When MoF6 adsorbed on Ge(100)-(2×1):H with one H per dimer atom (lateral cell area: 1.28 nm²) is calculated with transition-state theory on r2SCAN+rVV10 (remark: not checked against measurements; an electron probably moves on adsorption), the Arrhenius E$_{a}$ for molecular desorption at 250 °C is 0.58 eV, the log10 A (s⁻¹), molecular desorption, 250 °C is 14.7, the log10 of the first-order rate constant for molecular desorption in s⁻¹ at 150 °C is 7.7, the log10 of the first-order rate constant for molecular desorption in s⁻¹ at 250 °C is 9.1, the log10 of the first-order rate constant for molecular desorption in s⁻¹ at 350 °C is 10.0 and the log10 of the first-order rate constant for molecular desorption in s⁻¹ at 450 °C is 10.6.

When the reaction [C6H5O]* + HfCl4 → Cl* + [C6H5O]HfCl3 at a full inhibitor layer of phenol (bound by phenol → C6H5O* + H*; 1.7 per nm²) on amorphous Si3N4 with 4.3 NH2 and 4.3 NH per nm² (1.16 nm² cell, gas at 10 Pa) is calculated with transition-state theory on r2SCAN+rVV10 (remark: not checked against measurements; its edge-sharing tetrahedra may be unusually reactive; one patch of a glass that a learned potential made; the slab has a lower form; with estimated vibrations), the base-10 logarithm of the Arrhenius A factor for reaction from the adsorbed precursor state in s⁻¹ at 250 °C is 13.1 and the log10 of the forward rate constant from the adsorbed state (s⁻¹) at 250 °C is -7.5.

When tricarbonyl(trimethylenemethane)ruthenium adsorbed on a full inhibitor layer of butanoic acid (bound by nPrCOOH → C4H7O2* + ½ H2; 6.1 per nm²) on clean Cu(111) (lateral cell area: 1.48 nm²) is calculated with rev-vdW-DF2//r2SCAN+rVV10 (remark: not checked against measurements), the E$_{ads}$ of the molecule (negative = bound) is -0.33 eV.

When the reaction [C3H4F3S]* + Ru(EtCp)2 → EtCp* + [C3H4F3S]Ru(EtCp) (Ru(EtCp)2 = bis(ethylcyclopentadienyl)ruthenium) at a full inhibitor layer of CF3C2H4SH (bound by CF3C2H4SH → C3H4SF3* + ½ H2; 5.7 per nm²) on clean Ru(0001) (lateral cell area 1.57 nm², under 10 Pa of gas) is calculated with transition-state theory on r2SCAN+rVV10 (remark: not checked against measurements; an inhibitor lifts off the surface, over an unknown barrier; from a constrained structure, not a true saddle; includes a rearrangement of the surface; its electronic state is in doubt; the final products' energy is unknown; the top may be a constrained point on the way into the layer; with estimated vibrations), the log₁₀ of the net reaction rate per surface site (s⁻¹) at 150 °C, side reactions ignored is -77.6, the log₁₀ of the net reaction rate per surface site (s⁻¹) at 250 °C, side reactions ignored is -63.1 and the log₁₀ of the net reaction rate per surface site (s⁻¹) at 350 °C, side reactions ignored is -53.2.

We ran transition-state theory on r2SCAN+rVV10 on the reaction F* + MoCl5 → Cl* + MoFCl4 on amorphous Al$_{2}$O$_{3}$ bearing 7.2 fluorine atoms per square nanometer (lateral cell area 1.11 nm², under 10 Pa of gas) (remark: this method missed its lab check on sticking probabilities; includes a rearrangement of the surface; one patch of a glass that a learned potential made; other bonds change too; the adsorbed molecule has a nearly broken bond; the product can fall back, so it assumes a further step that takes 1 s; the slab has a lower form; with estimated vibrations) and found that its log₁₀ of the net reaction rate per surface site (s⁻¹) at 150 °C, side reactions ignored is -0.1, its log₁₀ of the net reaction rate per surface site (s⁻¹) at 250 °C, side reactions ignored is 0.0, its log₁₀ of the net reaction rate per surface site (s⁻¹) at 350 °C, side reactions ignored is -1.4 and its log₁₀ of the net reaction rate per surface site (s⁻¹) at 450 °C, side reactions ignored is -3.0.

We ran r2SCAN+rVV10 on the reaction Mo(cht)(CO)3 → C10H7MoO3* + H* (by C-H scission; Mo(cht)(CO)3 = tricarbonyl(cycloheptatriene)molybdenum) at a full inhibitor layer of butanethiol (bound by BuSH → C4H9S* + ½ H2; 6.1 per nm²) on bare W(110) (1.48 nm² cell) (remark: not checked against measurements; from a constrained structure, not a true saddle; its electronic state is in doubt; the inhibitors move aside, over an unknown barrier) and found that its E$_{TS}$ − E$_{IS}$, with the adsorbed state as initial state (IS) is 7.17 eV.

We ran transition-state theory on ωB97M-V//r2SCAN+rVV10 (no better than guessing on published processes) on the initial uptake of tricarbonyl(trimethylenemethane)ruthenium with no inhibitor on H-terminated Si(110), one H per uppermost Si atom, vs. non-crystalline SiO$_{2}$ with 4.1 OH per nm² (precursor gas at 10 Pa) (remark: r2SCAN+rVV10 missed its lab check on sticking probabilities; first steps on ideal surfaces, not a film's selectivity; one patch of a glass that a learned potential made; the limits are for a further step that takes 1 s or no time; the reference surface relaxed to a lower form; the slab has a lower form; this approach missed its lab check on selectivity) and found that its lower limit of the log₁₀ uptake-rate ratio, H-terminated Si(110) to SiO$_{2}$, at 350 °C is -7.8 and its upper limit of log10[r(Si(110)-H)/r(SiO$_{2}$)] at 350 °C is -5.0.

When the reaction F* + MoO2Cl2 → MoO2FCl2* (bound by one of its O in the place of that F) on amorphous HfO2 with 6.7 F per nm² (1.19 nm² cell) is calculated with ωB97M-V//r2SCAN+rVV10 (remark: not checked against measurements; one patch of a glass that a learned potential made; the slab has a lower form), the ΔE$_{rxn}$ (separated reactants → adsorbed products) is -0.91 eV.

When the initial uptake of (benzene)(1,3-cyclohexadiene)ruthenium with no inhibitor on adsorbate-free C54-TiSi$_{2}$(001) with respect to amorphous SiO$_{2}$ with 4.1 surface OH groups/nm² (precursor gas at 10 Pa) is calculated with transition-state theory on optB88-vdW//r2SCAN+rVV10 (no better than guessing on published processes) (remark: r2SCAN+rVV10 missed its lab check on sticking probabilities; first steps on ideal surfaces, not a film's selectivity; one patch of a glass that a learned potential made; the limits are for a further step that takes 1 s or no time; the slab has a lower form; this approach missed its lab check on selectivity; uptake on SiO2 may be too low; uptake on TiSi2(001) may be too high), the lower end of the estimated range of log10 of the TiSi$_{2}$(001) versus SiO$_{2}$ uptake-rate ratio at 150 °C is 0.0, the lower end of the estimated range of log10 of the TiSi$_{2}$(001) versus SiO$_{2}$ uptake-rate ratio at 250 °C is 0.6, the lower end of the estimated range of log10 of the TiSi$_{2}$(001) versus SiO$_{2}$ uptake-rate ratio at 350 °C is 1.3, the upper limit of lg(R_TiSi$_{2}$(001)/R_SiO$_{2}$) at T = 150 °C is 1.1, the upper limit of lg(R_TiSi$_{2}$(001)/R_SiO$_{2}$) at T = 250 °C is 4.5 and the upper limit of lg(R_TiSi$_{2}$(001)/R_SiO$_{2}$) at T = 350 °C is 6.9.

When H2 adsorbed on a full inhibitor layer of trichloro(propyl)silane (bound by Si(nPr)Cl3 → SiC3H7Cl2* + Cl*; 1.7 per nm²) on TiN(100) (clean surface) (lateral cell area 1.78 nm², under 10 Pa of gas) is calculated with transition-state theory on optB88-vdW//r2SCAN+rVV10 (remark: r2SCAN+rVV10 missed its lab check on layers' densities and losses), the log10 of the equilibrium fractional coverage by the intact molecule at 250 °C, ignoring reactions is -7.7.

We ran transition-state theory on optB88-vdW//r2SCAN+rVV10 on the reaction C4H7O* → C3H7* + CO* at a full inhibitor layer of butanoic acid (bound by nPrCOOH → C4H7O* + O* + ½ H2; 3.9 per nm²) on clean Mo(110) (lateral cell area: 1.54 nm²) (remark: r2SCAN+rVV10 missed its lab check on layers' densities and losses; the products may lie far above their lowest places; with estimated vibrations) and found that its log10(k_−1/s⁻¹) for the reverse step at 250 °C is 12.4.

We ran r2SCAN+rVV10 on the reaction O-H* + Hf(NMe2)4 → O-Hf(NMe2)3* + HNMe2 (Hf(NMe2)4 = tetrakis(dimethylamido)hafnium) at a full inhibitor layer of butanethiol (bound by BuSH + OH* → C4H9S* + H2O; 3.8 per nm²), less one molecule per cell, on Ru(0001) surface covered by disordered RuO$_{2}$ with 3.8 OH/nm² (Ru native-oxide model) (lateral cell area: 1.57 nm²) (remark: an unconfirmed saddle; one patch of a glass that a learned potential made; the reference layer relaxed to a lower form) and found that its d$_{TS}$(H–N), reacting atoms is 1.30 angstrom, its d$_{TS}$(Hf–O), reacting atoms is 3.71 angstrom, its d$_{TS}$(O–H), reacting atoms is 1.20 angstrom and its d$_{TS}$(Hf–N), reacting atoms is 2.14 angstrom.

We ran transition-state theory on optB88-vdW//r2SCAN+rVV10 on the reaction Mo(NMe2)3* + H2 → MoH(NMe2)2* + HNMe2 on methylated amorphous SiO2 (a model of SiOCH), with 2.8 Si-CH3 and 1.4 OH per nm², carrying the product of O-H* + Mo(NMe2)4 → O-Mo(NMe2)3* + HNMe2 (lateral cell area 1.45 nm², under 10 Pa of gas) (remark: not checked against measurements; a bond of the adsorbed molecule is much longer than in the gas; a structure isn't fully relaxed; one patch of a glass that a learned potential made; the reference surface isn't in its lowest form; the reference surface relaxed to a lower form; the slab may have a lower form) and found that its log₁₀ of the net reaction rate per surface site (s⁻¹) at 150 °C, side reactions ignored is -11.0, its log₁₀ of the net reaction rate per surface site (s⁻¹) at 250 °C, side reactions ignored is -8.5, its log₁₀ of the net reaction rate per surface site (s⁻¹) at 350 °C, side reactions ignored is -6.8 and its log₁₀ of the net reaction rate per surface site (s⁻¹) at 450 °C, side reactions ignored is -5.6.

We ran r2SCAN+rVV10 on the reaction Ru(dmbd)(CO)3 → Ru(dmbd)(CO)2* + CO (Ru(dmbd)(CO)3 = tricarbonyl(2,3-dimethylbutadiene)ruthenium) on (0001) face of 4H-SiC with a single OH on every outermost silicon (lateral cell area: 0.98 nm²) (remark: this method missed its lab check on barriers; from a constrained structure, not a true saddle; on the hexagonally stacked one of this polytype's two terraces) and found that its E$_{TS}$ − E$_{IS}$, with the adsorbed state as initial state (IS) is 2.04 eV and its transition-state energy referenced to the reactants at infinite separation is 1.42 eV.

When the initial uptake of SiCl4 with no inhibitor on Si0.5Ge0.5(100)-(2×1), with one H on each dimer atom versus amorphous SiO2 with 4.1 OH per nm² (precursor at 10 Pa) is calculated with transition-state theory on rev-vdW-DF2//r2SCAN+rVV10 (no better than guessing on published processes) (remark: this method missed its lab check on sticking probabilities; first steps on ideal surfaces, not a film's selectivity; one patch of a glass that a learned potential made; the limits are for a further step that takes 1 s or no time; the reference surface relaxed to a lower form; the slab has a lower form; this approach missed its lab check on selectivity), the lower bound on log₁₀ of the uptake rate on H-passivated SiGe relative to that on SiO$_{2}$ (T = 400 °C) is -4.9, the lower bound on log₁₀ of the uptake rate on H-passivated SiGe relative to that on SiO$_{2}$ (T = 500 °C) is -4.1, the lower bound on log₁₀ of the uptake rate on H-passivated SiGe relative to that on SiO$_{2}$ (T = 600 °C) is -3.5, the log10 relative uptake rate on H-terminated SiGe vs. SiO$_{2}$ at 400 °C (upper limit) is -3.0, the log10 relative uptake rate on H-terminated SiGe vs. SiO$_{2}$ at 500 °C (upper limit) is -2.5 and the log10 relative uptake rate on H-terminated SiGe vs. SiO$_{2}$ at 600 °C (upper limit) is -2.1.

We ran transition-state theory on optB88-vdW//r2SCAN+rVV10 on the reaction [C4H7O]* + MoO2Cl2 → Cl* + [C4H7O]MoO2Cl* at a full inhibitor layer of butanal (bound by butanal → C4H7O* + ½ H2; 6.1 per nm²), less one molecule per cell, on clean Co(0001) (lateral cell area 1.47 nm², under 10 Pa of gas) (remark: not checked against measurements; from a constrained structure, not a true saddle; the reference layer relaxed to a lower form; the top may be a constrained point on the way into the layer; with estimated vibrations) and found that its log10 of the forward rate constant from the adsorbed state (s⁻¹) at 400 °C is 11.4.

We ran r2SCAN+rVV10 on the reaction O-H* + MoO2Cl2 → O-MoOCl2(OH)* on hydroxylated rutile SnO2(110), with 4.7 terminal OH and 4.7 bridging OH per nm² (1.29 nm² cell) (remark: other bonds change too; sensitive to the slab's thickness) and found that its QTAIM charge of the reacting H atom at the transition state is 0.67 e and its QTAIM charge of the reacting Mo atom at the transition state is 2.61 e.

We ran transition-state theory on optB88-vdW//r2SCAN+rVV10 (no better than guessing on published processes) on the initial uptake of bis(cyclopentadienyl)dihydridomolybdenum with no inhibitor on bare Mo(110) versus amorphous Ta2O5 with 4.7 OH per nm² (precursor at 10 Pa) (remark: r2SCAN+rVV10 missed its lab check on sticking probabilities; first steps on ideal surfaces, not a film's selectivity; one patch of a glass that a learned potential made; the slab has a lower form; this approach missed its lab check on selectivity; uptake on Mo(110) may be too high; uptake on Ta2O5 may be too low) and found that its lg of the substrate-to-substrate uptake rate ratio, Mo(110) divided by Ta$_{2}$O$_{5}$, T = 250 °C is 4.5 and its lg of the substrate-to-substrate uptake rate ratio, Mo(110) divided by Ta$_{2}$O$_{5}$, T = 350 °C is 4.5.

When the reaction aniline → C6H6N* + H* (by C-H scission) on bare CoSi2(111), ending in a Si-Co-Si trilayer (1.10 nm² cell) is calculated with r2SCAN+rVV10 (remark: not checked against measurements), the ΔE$_{rxn}$ (separated reactants → adsorbed products, surface annealed) is -0.99 eV.

We ran transition-state theory on rev-vdW-DF2//r2SCAN+rVV10 on the reaction N-H* + Hf(MeCp)2Me(OMe) → N-Hf(MeCp)2(OMe)* + CH4 (Hf(MeCp)2Me(OMe) = methoxo(methyl)bis(methylcyclopentadienyl)hafnium) on Si(100)(2×1) saturated with one NH$_{2}$/H pair per dimer (all NH$_{2}$ on one side of the row) (lateral cell area 1.18 nm², under 10 Pa of gas) (remark: this method missed its lab check on sticking probabilities) and found that its log10(k_−1/s⁻¹) for the reverse step at 250 °C is -7.3 and its log10 of the reactive uptake coefficient at 250 °C is -11.4.

We ran rev-vdW-DF2//r2SCAN+rVV10 on the reaction Mo(PhEt)* + H2 → Mo(H2)* + PhEt (with the co-reactant's H-H bond parted) on AlN(0001), with NH2 on three in four of the top Al atoms and NH3 on the rest, carrying the product of Mo(PhEt)2 → Mo(PhEt)* + PhEt (lateral cell area: 1.00 nm²) (remark: not checked against measurements; its electronic state is in doubt; the polar slab has an unscreened field; the precursor's own reaction is doubtful) and found that its ΔE$_{r}$ for non-interacting reactants going to non-interacting products is 2.19 eV.

When the reaction HfCl4 → HfCl3* + Cl* at a full inhibitor layer of butanethiol (bound by BuSH → C4H9S* + ½ H2; 7.0 per nm²) on clean Rh(111) (lateral cell area 0.99 nm², under 10 Pa of gas) is calculated with transition-state theory on r2SCAN+rVV10 (remark: not checked against measurements; a surface atom is drawn up, over an unknown barrier; from a constrained structure, not a true saddle; r2SCAN+rVV10's magnetism here may be an artefact; the top may be a constrained point on the way into the layer; with estimated vibrations), the base-10 logarithm of the Arrhenius A factor for reaction from the adsorbed precursor state in s⁻¹ at 250 °C is 12.1 and the log10 of the forward rate constant from the adsorbed state (s⁻¹) at 250 °C is -41.9.

When the reaction O-H* + Ru(EtCp)(dmpd) → O-Ru(EtCp)* + Hdmpd (Ru(EtCp)(dmpd) = (2,4-dimethylpentadienyl)(ethylcyclopentadienyl)ruthenium) on amorphous WO$_{3}$ with 4.1 OH/nm² (model of the native oxide on W) (lateral cell area: 1.46 nm²) is calculated with optB88-vdW//r2SCAN+rVV10 (remark: r2SCAN+rVV10 missed its lab check on barriers; a lower path may exist; one patch of a glass that a learned potential made; the saddle may be that of another motion), the E$_{TS}$ − E$_{IS}$, with the adsorbed state as initial state (IS) is 0.16 eV, the transition-state energy referenced to the reactants at infinite separation is -1.05 eV and the greatest barrier out of a local minimum on the reaction path is 0.32 eV.

When the reaction Ru(EtCp)2 → C14H17Ru* + H* (by C-H scission, on the surface's metal atoms; Ru(EtCp)2 = bis(ethylcyclopentadienyl)ruthenium) on bare tetragonal W2N(001), of the β-Mo2N type (1.46 nm² cell) is calculated with RPBE//r2SCAN+rVV10 (remark: not checked against measurements; its electronic state is in doubt; the slab has a lower form), the ΔE$_{rxn}$ (separated reactants → adsorbed products, surface annealed) is -0.80 eV.